Hf3Ni4As4 (P1), Sn substituting for As (site 1 of 4), 1 in 12
functional: r²SCAN
length of lattice vector a: 3.801 Å
unit-cell parameter b: 6.415 Å
c-axis lattice parameter: 7.200 Å
average distance from the impurity site to the 7 nearest atoms: 2.697 Å
relative change in volume per atom: 1.050 %

orthorhombic LaLuO3, sulfur dopant on an oxygen site (SO) (4-fold site), 1/24 substitution
functional: HSE
length of lattice vector a: 5.975 Å
unit-cell parameter b: 8.659 Å
c-axis lattice parameter: 5.844 Å
average distance from the impurity site to the 4 nearest atoms: 2.647 Å
relative change in volume per atom: 3.040 %